| crystal | system | theory | remark | result |
|---|---|---|---|---|
| bare Si(100) p(2×2) surface with tilted dimers | C atom (in C4F6, which has no bond to the surface; bonded to F and 2 C; one of 2 alike) of reacted octafluorocyclobutane (split into C4F6 (with no bond to the surface) and 2 × F (on Si)), θ = 0.85 nm⁻² | PBEsol ΔSCF on r2SCAN+rVV10 geometries | its lab check passed, but had no case like this; other products may be lower; less sure, as electrons probably drifted into a level that the hole pulls down | core-level C 1s binding energy (from the vacuum level of the adsorbate-free surface, calibrated to one measured line) 293.42 eV |
| amorphous InGaZnO4 | O atom (bonded to 1 In, 1 Ga and 2 Zn; to 1 In, 2 Ga and 1 Zn without the defect; 3.53 Å from the defect) at interstitial H (charge -1; as a hydroxyl; nearest metals Zn at 2.4 Å, Ga at 2.5 Å, Ga at 2.5 Å, In at 2.7 Å and Zn at 3.2 Å) | r2SCAN | such values missed their lab check; a learned potential made the glass; metals trap two of the electrons, and in HSE06 such forms are almost never as stable as charge +1; includes a lasting rearrangement of the glass | quadrupole coupling C_Q of ¹⁷O 4.07 MHz; field-gradient asymmetry η 0.40 |